Simulation summary

Compound	Symmetry	Case	Method	Remark	Result
ZnSiPAs	R3m	-1% biaxial strain in the (0001) plane	DFT-PBEsol	doubtful: it includes the strain energy of another functional's geometry	strain energy E_s -3.360 meV atom⁻¹
NaLiCu2Se2	P4mm, No. 99	+1.5% uniaxial deformation along [001]	PW91	-	strain energy E_s 0.153 meV atom⁻¹; σ_uniaxial (tensile > 0) 0.237 GPa
ordered Hf1.5Zr1.5N2	C2/m, No. 12	-3% uniaxial deformation along [001]	PET-OMAD-S (machine-learned potential)	-	strain energy E_s 10.91 meV atom⁻¹; σ_uniaxial (tensile > 0) -8.390 GPa
γ-tin(II) fluoride	-	+4.5% uniaxial deformation along [001]	PET-OMat-S (machine-learned potential)	-	strain energy E_s 1.982 meV atom⁻¹; σ_uniaxial (tensile > 0) 0.636 GPa
La4Ni3O10	I4/mmm	+1.5% uniaxial strain along [001], other dimensions held	SevenNet-l3i5 (machine-learned potential)	-	strain energy E_s 1.810 meV atom⁻¹; σ_uniaxial (tensile > 0) 3.066 GPa
Nb2MnCoSb2	R3m, No. 160	-3% uniaxial deformation along [11-20]	DFT-PBE	-	strain energy E_s 9.588 meV atom⁻¹; σ_uniaxial (tensile > 0) -5.673 GPa
ordered Sn0.5Si0.5O2	Pc, No. 7	+2% biaxial strain parallel to (001), zero out-of-plane strain	DFT-PBEsol	-	strain energy E_s 3.127 meV atom⁻¹; ⟨σ_∥⟩ (tension positive) 1.589 GPa
RuCo2NiSi8	Cmmm, No. 65	biaxially strained by -2% in the (001) plane	GFN1-xTB (tight binding)	doubtful: it relaxed to a cell whose proportions differ from the given one's by over 8%	strain energy E_s 5.542 meV atom⁻¹; ⟨σ_∥⟩ (tension positive) -3.070 GPa
cubic gallium(III) nitride	-	+2.4% uniaxial deformation along [001]	DFT-PBE	-	strain energy E_s 3.512 meV atom⁻¹; σ_uniaxial (tensile > 0) 4.173 GPa
NbGeSb	P4/nmm, No. 129	+3% uniaxial deformation along [110]	SevenNet-0 (machine-learned potential)	-	strain energy E_s 9.589 meV atom⁻¹; σ_uniaxial (tensile > 0) 5.132 GPa
ordered Hf0.75Zr0.25O2	Amm2, No. 38	strained +2.25% in shear between [010] and [100]	PET-OMAD-S (machine-learned potential)	-	strain energy E_s 2.958 meV atom⁻¹; τ_shear 3.856 GPa
BaLaTi2O6	Fm-3m, No. 225	strained +1.12% in shear between [001] and [110]	PET-OMat-S (machine-learned potential)	-	strain energy E_s 0.471 meV atom⁻¹; τ_shear 1.028 GPa
Mg3GaAlO6	R3m, No. 160	+1% uniaxial deformation along [0001]	DFT-PBE	-	strain energy E_s 0.711 meV atom⁻¹; σ_uniaxial (tensile > 0) 2.038 GPa
SnMgSiGeN4	Cm, No. 8	+2% biaxial strain parallel to (001), zero out-of-plane strain	DFT-PBEsol	-	strain energy E_s 8.464 meV atom⁻¹; ⟨σ_∥⟩ (tension positive) 5.366 GPa
ordered Ge0.1Si0.9	I-4, No. 82	biaxially strained by -1.6% in the (001) plane	DFT-PBEsol	-	strain energy E_s 5.480 meV atom⁻¹; ⟨σ_∥⟩ (tension positive) -2.785 GPa
SnGeSi2O8	Pm	+2% biaxial strain in the (001) plane, other dimensions held	rigid-ion Morse (force field)	-	strain energy E_s 13.88 meV atom⁻¹; ⟨σ_∥⟩ (tension positive) 11.19 GPa
MnNi2Ge2	Cmcm, No. 63	biaxially strained by -1% in the (100) plane	PET-MAD-S 1.6 (machine-learned potential)	doubtful	strain energy E_s 1.265 meV atom⁻¹; ⟨σ_∥⟩ (tension positive) -1.316 GPa
PZT 50/50	I4/m, No. 87	+3% biaxial strain parallel to (001), zero out-of-plane strain	MACE-MPA-0 (machine-learned potential)	-	strain energy E_s 24.82 meV atom⁻¹; ⟨σ_∥⟩ (tension positive) 9.102 GPa
Ba2TiSnO6	P4mm	+0.5% biaxial strain in the (001) plane	DFT-PBE	-	strain energy E_s 0.527 meV atom⁻¹; ⟨σ_∥⟩ (tension positive) 1.372 GPa
δ-tungsten mononitride	P-6m2, No. 187	biaxially strained by +0.8% in the (0001) plane	SevenNet-l3i5 (machine-learned potential)	-	strain energy E_s 2.484 meV atom⁻¹; ⟨σ_∥⟩ (tension positive) 4.716 GPa
PbSnSSe	Pmm2, No. 25	-2.25% biaxial strain parallel to (001), zero out-of-plane strain	PET-OMat-S (machine-learned potential)	-	strain energy E_s 9.439 meV atom⁻¹; ⟨σ_∥⟩ (tension positive) -2.506 GPa
ordered InSb0.25P0.75	P-43m, No. 215	biaxially strained by +2.4% in the (001) plane	DFT-PBE	-	strain energy E_s 7.127 meV atom⁻¹; ⟨σ_∥⟩ (tension positive) 1.639 GPa
bismuth telluride chloride	P63mc, No. 186	biaxially strained by +2% in the (0001) plane	PBE+D3(BJ)	-	strain energy E_s 3.985 meV atom⁻¹; ⟨σ_∥⟩ (tension positive) 0.979 GPa
ordered W0.5Mo0.5S2	P-3m1, No. 164	biaxially strained by +1% in the (0001) plane	GFN1-xTB (tight binding)	doubtful: it relaxed to a cell whose proportions differ from the given one's by over 8%	strain energy E_s 2.278 meV atom⁻¹; ⟨σ_∥⟩ (tension positive) 2.064 GPa